At the r²SCAN level, a Zn atom (bonded to 4 O; to 5 O without the defect; 3.14 Å from the defect) at interstitial H (charge -1; as H on metal; nearest metals Zn at 1.6 Å, Zn at 2.0 Å, In at 2.7 Å, Ga at 2.8 Å and Zn at 3.1 Å) in non-crystalline InGaZnO4 formed by cooling at 270 kelvin per picosecond (remark: such values missed their lab check; a learned potential made the glass; usually not the lowest form at this charge; includes a lasting rearrangement of the glass) shows a ⁶⁷Zn quadrupole coupling constant (C_Q) of -25.7 MHz and an EFG asymmetry parameter η of 0.37.